Calculated properties

DFT (r2SCAN) predicts that an As dopant on a Sn site in Hf$_2$Sn in No. 140 (1 in 8) has an energy of substitution of -1.45 eV. hybrid DFT (HSE06) predicts that the (001) LaAuS$_2$ surface in No. 51 (17.3 Å film) has an IP of 4.94 eV. hybrid DFT (HSE06) predicts that the (100) WMoCr surface in No. 129 (9.1 Å film) has a DOS within ~0.2 eV of E$_F$ of 0.523 states/eV per atom. hybrid DFT (HSE06) gives the (010) facet of Ge3SSeTe in Cm, #8 (5.9 Å thick film) an IP of 4.93 eV. HSE12s predicts that V5Al in Cmmm has a calculated E$_g$ of 0.00 eV. optB88-vdW gives a neutral H interstitial in RbHS in No. 63 (24-atom cell, from the pure elements) (remark: doubtful: it includes the strain energy of another functional's geometry) an energy of formation of 1.58 eV. TM predicts that YSc$_2$ZrSb$_2$ in No. 107 has a DOS within ~0.4 eV of E$_F$ of 1.023 states/eV per atom. DFT (r2SCAN) predicts that V6Ga2C in I4/mmm has a unit cell dimension a of 5.751 angstrom, a c-axis length of 6.923 angstrom, a mass per unit volume of 6.629 g/cm3, a nearest-neighbor distance averaged over all atoms of 2.153 angstrom and a smallest interatomic separation of 1.967 angstrom. rev-vdW-DF2 gives neutral antisite Ge on the S sublattice (site 2 of 4) in GeSb$_2$S$_4$ in No. 160 (28-atom cell, from the pure elements) an energy of formation of 1.20 eV. rVV10 gives ZrSnS$_3$Se in No. 31 a ΔE$_f$ of -0.97 eV/atom. SOGGA predicts that a N dopant on an O site (site 1 of 4) in Ba$_2$SrCr$_2$O$_8$ in No. 160 (1 in 16) has a DOS within ~0.4 eV of E$_F$ of 0.341 states/eV per atom, a spin polarization P close to the Fermi level of 85.29 %, a net spin magnetization integrated over the cell of 3 Bohr magnetons and a largest single-site spin moment (m$_{max}$) of 0.959 Bohr magnetons. DFT (r2SCAN) gives the (010) Mg$_8$Au$_3$Sn$_2$ surface in No. 65 (13.7 Å film) an E$_{vac}$ − E$_F$ of 4.49 eV.